monoclinic ZnVO$_{3}$ (space group No. 15) by G0W0@HSE06 => minimum direct quasiparticle gap within a single spin channel (G_0W_0, HSE06 starting point) 2.42 eV, energy separation between spin-up and spin-down conduction band minima from one-shot GW on HSE06 0.49 eV, G₀W₀(HSE06) fundamental gap 2.13 eV, splitting between majority- and minority-spin valence band edges in HSE06-based G0W0 1.94 eV
monoclinic MoH$_{2}$F$_{8}$ (space group No. 5) by r²SCAN+rVV10 => cell volume per atom 12.3 Å³ per atom
tetragonal HfV$_{6}$Rh (space group No. 123) by DFT (r2SCAN) => ρ$_{calc}$ 8.34 g/cm³, decomposition energy (negative if stable) 173 meV atom⁻¹, E$_{coh}$ per atom 5.05 eV per atom, density of states at the Fermi energy 0.97 per eV per atom
W2N3 (space group R-3c) by DFT (r2SCAN) => cell volume per atom 10.8 Å³ per atom
monoclinic ZrTiO$_{3}$ (space group No. 9) by r²SCAN+U (remark: the magnetic order is undecided) => site magnetic moment (max.) 1.21 Bohr magnetons
orthorhombic LaNb$_{2}$O$_{6}$ (space group No. 62) by DFT (r2SCAN) => modulus of elasticity in shear 78 GPa, Young's modulus 203 GPa
rhombohedral Ge$_{6}$As$_{2}$Te$_{9}$(01$\bar{1}$2) slab (space group No. 160) by r²SCAN+rVV10 => surface energy per unit area 0.29 J/m^2
orthorhombic MnFe$_{2}$F$_{8}$ (space group No. 65) by r²SCAN+U => site magnetic moment (max.) 4.07 Bohr magnetons, spontaneous magnetization 0.00 T, ferromagnetic stabilization energy relative to the lowest competing magnetic order -107 meV per magnetic atom